formula, space group, case, functional, remark, result
WOBr3, C2/m, "+2% uniaxial strain along [100], other dimensions held", HSE06, -, density of states within about 0.2 eV of the Fermi level 0.464 states/eV per atom
CoGe2, Pnnm, on the lattice of IrGe2, r2SCAN+rVV10, -, density of states within about 0.2 eV of the Fermi level 0.368 states/eV per atom; largest spin moment on one atom 0.895 μB
Hf3VN4, P-6m2, -, PBEsol, -, density of states within about 0.2 eV of the Fermi level 0.512 states/eV per atom; shear modulus (Hill average) 144.8 GPa; Young's modulus (Hill average) 370.9 GPa; elastic constant C11 507.6 GPa; elastic constant C12 155.9 GPa; elastic constant C13 164.7 GPa
RuCo2Ni2, R-3m, "+1.6% biaxial strain in the (0001) plane, other dimensions held", r2SCAN, -, "density of states within about 0.2 eV of the Fermi level 1.107 states/eV per atom; spin polarisation near the Fermi level -37.29 %; largest spin moment on one atom 1.978 μB; energy relative to the unstrained cell 10.28 meV/atom; mean in-plane stress, positive in tension 8.538 GPa"
Sb2Al2PAs3, R3m, -, r2SCAN, -, density of states within about 0.2 eV of the Fermi level 0.344 states/eV per atom
L12 NbZn3, Pm-3m, -, rVV10, -, density of states within about 0.2 eV of the Fermi level 0.369 states/eV per atom; mean Fermi velocity 5.242 10⁵ m/s
CaAuMnSi2, I-4m2, -, optB88-vdW, -, density of states within about 0.2 eV of the Fermi level 0.581 states/eV per atom; spin polarisation near the Fermi level -15.49 %; largest spin moment on one atom 3.087 μB
CoNiHg2, P4/mmm, -, r2SCAN, not the ground state, density of states within about 0.2 eV of the Fermi level 0.495 states/eV per atom; mean Fermi velocity 5.456 10⁵ m/s; spin polarisation near the Fermi level -11.46 %; largest spin moment on one atom 1.845 μB
HfZnBi, I4/mmm, on the lattice of TiZnBi, HISS+SOC, -, density of states within about 0.2 eV of the Fermi level 0.364 states/eV per atom
V5Si, Cmmm, at 4.5 GPa, HISS, -, density of states within about 0.2 eV of the Fermi level 0.470 states/eV per atom
CuSn4, Ccce, -, HISS, -, density of states within about 0.2 eV of the Fermi level 0.357 states/eV per atom
IrCu3Ag2, P-3m1, -, OFR2, -, density of states within about 0.2 eV of the Fermi level 0.537 states/eV per atom
Ti6IrPd, I4/mmm, -, r2SCAN, -, density of states within about 0.2 eV of the Fermi level 1.058 states/eV per atom
Sr2CuZnO4, P4/mmm, +1% biaxial strain in the (001) plane, optB88-vdW, -, density of states within about 0.2 eV of the Fermi level 0.088 states/eV per atom
TiNbMoCu, F-43m, -, PBEsol, -, density of states within about 0.2 eV of the Fermi level 0.995 states/eV per atom; mean Fermi velocity 3.408 10⁵ m/s; shear modulus (Hill average) 51.30 GPa; Young's modulus (Hill average) 140.9 GPa; elastic constant C11 228.3 GPa; elastic constant C12 163.9 GPa
AuPbAs, P3m1, -, LDA, -, density of states within about 0.2 eV of the Fermi level 0.205 states/eV per atom
CaAg3Ga, I4mm, -, optB88-vdW, -, density of states within about 0.2 eV of the Fermi level 0.422 states/eV per atom
fluorite-type PtSn2, -, "+2.4% biaxial strain in the (110) plane, other dimensions held", r2SCAN, -, "density of states within about 0.2 eV of the Fermi level 0.339 states/eV per atom; mean Fermi velocity 9.167 10⁵ m/s; energy relative to the unstrained cell 17.70 meV/atom; mean in-plane stress, positive in tension 4.987 GPa"
PdAu3N, Pm-3m, -, PBEsol, -, density of states within about 0.2 eV of the Fermi level 0.163 states/eV per atom; shear modulus (Hill average) 33.64 GPa; Young's modulus (Hill average) 94.53 GPa; elastic constant C11 241.0 GPa; elastic constant C12 128.8 GPa; elastic constant C44 23.56 GPa
Ti4InSnC2, P-6m2, on the lattice of Ti4InAlC2, PBEsol, -, density of states within about 0.2 eV of the Fermi level 0.376 states/eV per atom
MgScSn2, P4/mmm, -, HISS, -, density of states within about 0.2 eV of the Fermi level 0.437 states/eV per atom
SiP, P6_3/mmc, -, mTASK, -, density of states within about 0.2 eV of the Fermi level 0.176 states/eV per atom; mean Fermi velocity 11.75 10⁵ m/s
Zr6GaSb, Pm-3, on the lattice of Ta6GaSb, WC, -, density of states within about 0.2 eV of the Fermi level 1.253 states/eV per atom
BaMg3La2, P4/mmm, -1.5% uniaxial strain along [110], LDA, -, "density of states within about 0.2 eV of the Fermi level 0.890 states/eV per atom; energy relative to the unstrained cell 1.086 meV/atom; uniaxial stress, positive in tension -0.694 GPa"
MoPt, Pmma, -, v2-sregTM, -, density of states within about 0.2 eV of the Fermi level 0.708 states/eV per atom; mean Fermi velocity 3.793 10⁵ m/s
RhPt2Ge2, P-3m1, -, AM05, -, density of states within about 0.2 eV of the Fermi level 0.564 states/eV per atom
LaNiAs, I41md, -, r2SCAN+rVV10, -, density of states within about 0.2 eV of the Fermi level 0.474 states/eV per atom
PtNiSe4, C2/m, on the lattice of PtNiS4, revTPSS, -, density of states within about 0.2 eV of the Fermi level 0.442 states/eV per atom
Zr6WPt, I4/mmm, at 4.5 GPa, r2SCAN+SOC, -, density of states within about 0.2 eV of the Fermi level 0.967 states/eV per atom
Fe2Co, Fd-3m, -, optB86b-vdW, -, density of states within about 0.2 eV of the Fermi level 1.320 states/eV per atom; spin polarisation near the Fermi level -32.90 %; largest spin moment on one atom 1.826 μB
α-TiPt, -, -2% biaxial strain in the (001) plane, r2SCAN+SOC, -, "density of states within about 0.2 eV of the Fermi level 0.796 states/eV per atom; mean Fermi velocity 3.835 10⁵ m/s; energy relative to the unstrained cell 16.79 meV/atom; mean in-plane stress, positive in tension -9.053 GPa"
CsKO2Cl, Cm, -, HSE06, -, density of states within about 0.2 eV of the Fermi level 0.865 states/eV per atom; shear modulus (Hill average) 4.68 GPa; Young's modulus (Hill average) 12.76 GPa; Poisson's ratio (Hill average) 0.363; longitudinal speed of sound in a polycrystal 2.767 km/s; transverse speed of sound in a polycrystal 1.282 km/s